Calculated properties

Formula & System & Theory & Remark & Result \\
\hline
the reaction Ir(acac)2* → Ir(acac)* + acac* on Ir(211) & acac: acetylacetonate & RPBE//rev-vdW-DF2 & the saddle is mainly another motion than the bond's breaking & E$_{a}$ from the adsorbed reactant 0.57 eV \\
crystalline silicon (Fd-3m) doped to 1.5×10²¹ cm⁻³ with substitutional tellurium (3.12 atomic percent) & neutral dopants in a periodic supercell, undoped r2SCAN lattice parameters, without SOC & HSE06 on r2SCAN geometries & this method missed its lab check & theoretical band-gap change ΔE$_{g}$ for jellium electron doping of the pure host to the same carrier concentration -0.100 eV; m*$_{opt}$ (undoped host + jellium, same electron concentration) 0.351 m₀; unscreened plasma energy ħω_p of the undoped host at the same electron density in jellium 3.49 eV \\